{"compound": "wurtzite GaN with Zn on 4.17% of the cation sites and O on 4.17% of the anion sites", "system": "stress-free, one quasi-random Ga46Zn2N46O2 cell", "method": "r²SCAN+rVV10", "remark": "this method missed its lab check", "optical permittivity perpendicular to c": 5.35, "optical permittivity along c": 5.51}